According to DFT (PBEsol), Si substituting for C in Yb3InC [Pm-3m] (1 in 7) has an average DOS within approximately ±0.4 eV of the Fermi level of 5.477 states/eV per atom. At the r2SCAN+D3(BJ) level, silicon-site indium (next to 4 Ir and 1 Si) in orthorhombic La2Ir3RhSi4 [C222] (substituted fraction x = 1/12) shows an average DOS within approximately ±0.4 eV of the Fermi level of 0.401 states/eV per atom.